Calculated properties

When the ZnHg3CdSe5 (010) surface (No. 44) (8.5 Å thick film) is calculated with DFT-LDA (remark: doubtful: it includes the strain energy of another functional's geometry), the surface energy σ is 0.35 J/m2.
When the Ti2HfSi2 (100) surface (No. 127) (3.4 Å thick film) is calculated with hybrid DFT (HSE06) (remark: doubtful: it includes the strain energy of another functional's geometry), the surface energy σ is 2.64 J/m2.
We ran DFT (PBEsol) on the PbCsCl2Br (101) surface (No. 127) (9.4 Å thick film) and found that its surface energy σ is 0.18 J/m2.
We ran MACE-MPA-0 (machine-learned potential) on the TiVLiSe4 (010) surface (No. 8) (3.5 Å thick film) and found that its surface energy σ is 0.24 J/m2.
When the Ag4Si (110) surface (No. 114) (7.7 Å thick film) is calculated with DFT (PBEsol), the surface energy σ is 1.02 J/m2.
We ran HISS on the (10-11) surface of Ag4Sn2Se5 (R-3m) (3.6 Å film) (remark: doubtful: it includes the strain energy of another functional's geometry) and found that its surface energy σ is 0.26 J/m2.
We ran r²SCAN+rVV10 on the IrRu3 (0001) surface (No. 194) (8.6 Å thick film) and found that its surface energy σ is 3.23 J/m2.
We ran DFT (PBEsol) on the Zn4Ag (110) surface (No. 87) (8.7 Å thick film) and found that its surface energy σ is 1.13 J/m2.
We ran PET-OMAD-S (machine-learned potential) on the AuKCl2 (11-20) surface (No. 194) (12.4 Å thick film) and found that its surface energy σ is 0.09 J/m2.
When the Ni2FeNb (100) surface (No. 139) (9.0 Å thick film) is calculated with hybrid DFT (HSE06) (remark: doubtful: it includes the strain energy of another functional's geometry), the surface energy σ is 2.33 J/m2.
When the In2Ti (100) surface (No. 65) (4.2 Å thick film) is calculated with SevenNet-0 (machine-learned potential), the surface energy σ is 0.82 J/m2.
We ran DFT (PBEsol) on the (10-10) surface of HfN (P63/mmc) (10.8 Å film) and found that its surface energy σ is 2.42 J/m2.